Calculated properties

With HSE06, we obtain for Au2BaGeS2Se2 (space group P21212) a ΔH_f of -0.82 eV/atom.
Calculations on Cu2Nb(10-10) (space group P6/mmm) (11.0 Å thick layer) with r²SCAN yield an electronic DOS in a window of about ±0.2 eV centered on the Fermi energy of 0.654 states/eV per atom.
With r²SCAN, we obtain for Ce incorporated on the La sublattice (CeLa) in Pd2LaMg2 (space group I4/mmm) (sublattice concentration 1/5) an electronic DOS in a window of about ±0.4 eV centered on the Fermi energy of 0.960 states/eV per atom.
Calculations on BaIrSbO6 (space group P312) with r²SCAN yield a directional harmonic mean hole mass ⟨1/m_h*⟩⁻¹ of 1.711 mₑ and a maximum site-projected spin moment of 0.979 Bohr magnetons.
Calculations on Nb2PtAl3 (space group R-3m) with revTPSS yield a calculated VBM–CBM gap of 0.00 eV.
Calculations on a sheet of Ge4SSe3 (space group P21/m) (2 layers) with sX-LDA yield a VBM depth below vacuum of 5.21 eV.
With SevenNet-0 (machine-learned potential), we obtain for a neutral Sn vacancy (site 3 of 6) in CoAu2Cu3Sn6 (space group P3m1) (36-atom cell, from the pure elements) a defect formation energy of 0.88 eV.
Calculations on IrPd3As8 (space group R-3) with HSE06 yield an electronic DOS in a window of about ±0.4 eV centered on the Fermi energy of 0.272 states/eV per atom.
With r2SCANh, we obtain for a neutral F-site vacancy (VF) (3-fold site) in UCaLiF8 (space group I-4) (33 atoms per supercell) a calculated widest DOS gap near the Fermi level E_F of 2.365 eV, a calculated energy gap between occupied and unoccupied states of 0.113 eV, a total magnetization of the cell of 4 Bohr magnetons and a maximum site-projected spin moment of 1.253 Bohr magnetons.
Calculations on Al4Cu2Co(001) (space group C2/m) (8.0 Å thick layer) with LDA yield an E_vac − E_F of 4.03 eV.
With PBEsol, we obtain for Fe2NbTi3(110) (space group P4/mmm) (8.3 Å thick layer) an E_surf of 2.42 J/m^2.
Calculations on Nb2Ta5(101) (space group I4/mmm) (9.7 Å thick layer) with v2-sregTM yield an electronic DOS in a window of about ±0.2 eV centered on the Fermi energy of 1.069 states/eV per atom.